DFT results

| Crystal | System | Functional | Remark | Result |
|---|---|---|---|---|
| InP:Hg (F-43m, N_Hg = 3.1×10²⁰ cm⁻³, 1.56% of In sites) | ordered neutral dopants, r2SCAN+rVV10 lattice parameters of the pristine host, spin-orbit coupling neglected | DFT (r2SCAN) | not checked against measurements | shift caused by doping in the lowest of the levels split from the top of the valence band -0.331 eV; spectral weight of the lowest sublevel of the split valence band edge 9 %; energy of the second-lowest VBM-derived level in the doped crystal relative to the undoped VBM 0.079 eV; second-lowest-sublevel spectral weight of the split valence band edge E_v 90 % |
| BAs (F-43m) with Cd on 6.25% of the B sites (2.3×10²¹ cm⁻³) | periodic array of neutral dopants, at the undoped r2SCAN lattice, no spin-orbit coupling | TASK on r2SCAN geometries | not checked against measurements | shift caused by doping in the lowest of the levels split from the top of the valence band -1.283 eV; spectral weight of the lowest sublevel of the split valence band edge 23 %; energy of the second-lowest VBM-derived level in the doped crystal relative to the undoped VBM 0.572 eV; second-lowest-sublevel spectral weight of the split valence band edge E_v 70 % |
| 4H-SiC (P63mc) with Zn on 2.78% of the C sites (1.3×10²¹ cm⁻³) | periodic array of neutral dopants, site beside 4 Si (hexagonal), at the undoped r2SCAN lattice, site symmetry 3m, no spin-orbit coupling | TASK on r2SCAN geometries | not checked against measurements; another form is close in energy, and other methods may prefer it | energy of the lowest majority-spin VBM-derived level relative to the undoped VBM -0.156 eV; spectral weight of the lowest level of the split valence band edge (majority spin) 81 %; majority-spin VB edge shift (doped − undoped), second-lowest split level 2.187 eV; host VBM character of the second-lowest VBM-derived majority-spin level 12 % |
| ZnO (P63mc) with As on 2.78% of the Zn sites (1.2×10²¹ cm⁻³) | periodic array of neutral dopants, at the undoped r2SCAN lattice, site symmetry m, no spin-orbit coupling | DFT (r2SCAN) | not checked against measurements; another form is close in energy, and other methods may prefer it | shift caused by doping in the lowest of the levels split from the top of the valence band -0.029 eV; spectral weight of the lowest sublevel of the split valence band edge 42 %; energy of the second-lowest VBM-derived level in the doped crystal relative to the undoped VBM 0.022 eV; second-lowest-sublevel spectral weight of the split valence band edge E_v 40 % |
| BAs (space group F-43m) doped with Mg to 2.3×10²¹ cm⁻³ (6.25% substitution of B) | without spin-orbit coupling, periodic arrangement of neutral dopant atoms, undoped bulk r2SCAN cell dimensions | HSE06 on r2SCAN geometries | not checked against measurements | shift caused by doping in the lowest of the levels split from the top of the valence band -1.213 eV; spectral weight of the lowest sublevel of the split valence band edge 19 %; energy of the second-lowest VBM-derived level in the doped crystal relative to the undoped VBM 0.492 eV; second-lowest-sublevel spectral weight of the split valence band edge E_v 76 % |
| ZnO:V (P6₃mc) with [V] = 5.9×10²⁰ cm⁻³ (1.39% of Zn sites) | without spin-orbit coupling, periodic arrangement of neutral dopant atoms, undoped bulk r2SCAN cell dimensions | TASK on r2SCAN geometries | not checked against measurements | energy of the lowest majority-spin VBM-derived level relative to the undoped VBM -0.293 eV; spectral weight of the lowest level of the split valence band edge (majority spin) 12 %; majority-spin VB edge shift (doped − undoped), second-lowest split level 0.013 eV; host VBM character of the second-lowest VBM-derived majority-spin level 82 % |
| 2H-MoTe2 (P63/mmc) with P on 1% of the Te sites (2.6×10²⁰ cm⁻³) | bulk layered crystal, periodic array of neutral dopants, at the undoped r2SCAN+rVV10 lattice, no spin-orbit coupling | LAK on r2SCAN+rVV10 geometries | not checked against measurements; the valence band edge is ill-defined | shift due to doping of the lowest-energy minority-spin level arising from the splitting of the valence band maximum (VBM) -0.088 eV; lowest E_v sublevel spectral weight (minority spin) 63 %; doping-induced shift of the second-lowest level of the split valence band edge (minority spin) 0.278 eV; minority-spin spectral weight of the second-lowest VBM sublevel 34 % |
| 3C-SiC:Be (F-43m, 1.56% of Si sites, [Be] = 7.6×10²⁰ cm⁻³) | without spin-orbit coupling, r2SCAN cell size and shape kept as before doping, periodically spaced neutral dopants, local point group 3m | TASK on r2SCAN geometries | not checked against measurements; another form is close in energy, and other methods may prefer it; its carriers are neither clearly free nor bound; the valence band edge is ill-defined | shift due to doping of the lowest-energy minority-spin level arising from the splitting of the valence band maximum (VBM) -0.272 eV; lowest E_v sublevel spectral weight (minority spin) 15 %; doping-induced shift of the second-lowest level of the split valence band edge (minority spin) -0.091 eV; minority-spin spectral weight of the second-lowest VBM sublevel 27 %; doping-induced shift of the third-lowest level in the VB-edge splitting, minority-spin channel 0.166 eV; percentage spectral weight of the third-lowest split VBM level, minority spin 51 % |
| InGaZnO4 (R3m) doped with selenium to 7.7×10²⁰ atoms/cm³ (1.56% of the oxygen sites) | Ga and Zn on distinct layers, neutral supercell dopants, site coordinated by 1 Ga + 3 Zn, host r2SCAN lattice constants, 3m site symmetry, SOC neglected | TASK on r2SCAN geometries | not checked against measurements; another form is close in energy, and other methods may prefer it; the valence band edge is ill-defined | shift caused by doping in the lowest of the levels split from the top of the valence band -0.148 eV; spectral weight of the lowest sublevel of the split valence band edge 61 %; energy of the second-lowest VBM-derived level in the doped crystal relative to the undoped VBM 0.426 eV; second-lowest-sublevel spectral weight of the split valence band edge E_v 28 % |
| InAs:Sn (F-43m, N_Sn = 2.8×10²⁰ cm⁻³, 1.56% of As sites) | ordered neutral dopants, r2SCAN+rVV10 lattice parameters of the pristine host, spin-orbit coupling neglected | LAK on r2SCAN geometries | not checked against measurements; its carriers are neither clearly free nor bound; the valence band edge is ill-defined | shift due to doping of the lowest-energy minority-spin level arising from the splitting of the valence band maximum (VBM) -0.190 eV; lowest E_v sublevel spectral weight (minority spin) 37 %; doping-induced shift of the second-lowest level of the split valence band edge (minority spin) 0.189 eV; minority-spin spectral weight of the second-lowest VBM sublevel 62 % |
| GaAs (F-43m) with Hg on 3.12% of the Ga sites (6.9×10²⁰ cm⁻³) | periodic array of neutral dopants, at the undoped r2SCAN lattice, no spin-orbit coupling | DFT (r2SCAN) | not checked against measurements | shift caused by doping in the lowest of the levels split from the top of the valence band -0.646 eV; spectral weight of the lowest sublevel of the split valence band edge 9 %; energy of the second-lowest VBM-derived level in the doped crystal relative to the undoped VBM 0.148 eV; second-lowest-sublevel spectral weight of the split valence band edge E_v 89 % |
| Si3Ge (P-4m2) doped with magnesium to 7.5×10²⁰ cm⁻³ (2.08% of the silicon sites) | ordered-alloy crystal, periodically repeated neutral dopant, C2v site next to 2 Si and 2 Ge, fixed undoped r2SCAN cell, no spin–orbit coupling | LAK on r2SCAN geometries | not checked against measurements; its carriers are neither clearly free nor bound; the valence band edge is ill-defined | shift due to doping of the lowest-energy minority-spin level arising from the splitting of the valence band maximum (VBM) -0.553 eV; lowest E_v sublevel spectral weight (minority spin) 14 %; doping-induced shift of the second-lowest level of the split valence band edge (minority spin) -0.439 eV; minority-spin spectral weight of the second-lowest VBM sublevel 19 %; doping-induced shift of the third-lowest level in the VB-edge splitting, minority-spin channel 0.337 eV; percentage spectral weight of the third-lowest split VBM level, minority spin 35 % |